Simulation summary

According to r2SCAN ΔSCF on r2SCAN+rVV10 geometries, a Hf atom (in C4H12HfN2; bonded to 2 N, and to 3 O of the surface) of the adsorbed product of the step O-H* + O-Hf(NMe2)3* → (O)2Hf(NMe2)2* + HNMe2 (earlier: Hf(NMe2)4 binds at O-H and loses NMe2 as HNMe2) on hydroxylated m-HfO2(001) slab with 7.6 bridge-bonded OH per nm² of surface (0.95 nm⁻² coverage) (remark: its lab check passed, but had no case like this; the product may have lower forms; less sure for a transition metal in a compound) has a Hf 4f7/2 CLS relative to the substrate component of -0.51 eV, an initial-state component of the Hf 4f7/2 binding energy shift with respect to the substrate line of -0.66 eV and a final-state contribution to the Hf 4f7/2 core-level shift relative to the substrate peak of 0.15 eV.